[r2SCAN] Ba₄MgZn₃ (#123): ρλ product along the least favorable axis = 18.4 ×10⁻¹⁶ Ω m²
[r2SCAN] ScTiIrGa (P4mm): ρλ product along the least favorable axis = 15.3 ×10⁻¹⁶ Ω m²
[r2SCAN] BaZn₃ (#194): ρλ product along the least favorable axis = 67.1 ×10⁻¹⁶ Ω m²
[r2SCAN] HfTi (Cmcm): ρλ product along the least favorable axis = 16.5 ×10⁻¹⁶ Ω m², spin polarisation of the current = -9 %
[r2SCAN] CaPd₅Bi₂ (#71): ρλ product along the least favorable axis = 23.2 ×10⁻¹⁶ Ω m²
[r2SCAN] Mg₉AgIn₂ (#123): ρλ product along the least favorable axis = 13.0 ×10⁻¹⁶ Ω m²
[r2SCAN] Y₃Cu₂Si₃ (#63): ρλ product along the least favorable axis = 38.1 ×10⁻¹⁶ Ω m²
[r2SCAN] Ti5Ta2Nb5 (C2/m): ρλ product along the least favorable axis = 14.0 ×10⁻¹⁶ Ω m²